* Si (silicon), (Zn_Si + Crᵢ) complex, charge -1, spin 5/2, about C3v symmetry, nucleus: Si with 4 Si at 2.32 to 2.41 Å and 1 Cr at 2.51 Å, 2.51 Å from the atom with the most spin, mean of 3 alike: PBEsol on HSE06 geometries (remark: the isotropic part lacks core polarization) ²⁹Si isotropic hyperfine coupling constant 5.71 MHz, anisotropic HF interaction constant b for ²⁹Si (defined by A∥ = a + 2b) 1.09 MHz
* beta-silicon nitride (P6₃/m, #176), (C_N + Si_N) complex, charge +1, spin 1/2, on the N site with 3 Si at a mean 1.73 Å and the N site with 3 Si at a mean 1.73 Å, about C1 symmetry, nucleus: Si with 1 C at 1.88 Å and 3 Si at 2.21 to 2.32 Å, part of the defect and with the most spin: DD-PBE0 on HSE06 geometries (remark: this charge is never the stable one; the isotropic part lacks core polarization) ²⁹Si isotropic hyperfine coupling constant 19.3 MHz, anisotropic HF interaction constant b for ²⁹Si (defined by A∥ = a + 2b) -55.5 MHz
* 4H-silicon carbide, (B_Si + F_C) complex, 4H polytype, charge +1, spin 1/2, on the hexagonal site of Si and the quasi-cubic site of C, about C1 symmetry, nucleus: Si with 1 F at 1.83 Å and 3 C at 1.83 to 1.85 Å, 3.47 Å from the atom with the most spin: DFT-HSE06 (remark: this charge is never the stable one; the isotropic part lacks core polarization) ²⁹Si isotropic hyperfine coupling constant -6.97 MHz, anisotropic HF interaction constant b for ²⁹Si (defined by A∥ = a + 2b) -5.25 MHz
* zinc-blende Si₀.₅Ge₀.₅, Y_Si center, an ordered alloy, charge 0, spin 1/2, about Cs symmetry, nucleus: Si with 4 Ge at 2.39 to 2.42 Å and 1 Y at 3.33 Å, 2.39 Å from the atom with the most spin: PBEsol on HSE06 geometries (remark: sensitive to the k-mesh; the isotropic part lacks core polarization) ²⁹Si isotropic hyperfine coupling constant -16.5 MHz, anisotropic HF interaction constant b for ²⁹Si (defined by A∥ = a + 2b) -1.43 MHz